DFT results

Calculations on the Ta-Pt-Zn compound TaPt4Zn3 (P4/mmm) with PBEsol yield a c33 of 270.0 GPa, a c44 of 102.0 GPa and a Hill-averaged Poisson ratio of 0.325.

Calculations on Lu3Al5O12 (Ia-3d) with PBEsol yield a formation enthalpy of -3.32 eV atom⁻¹.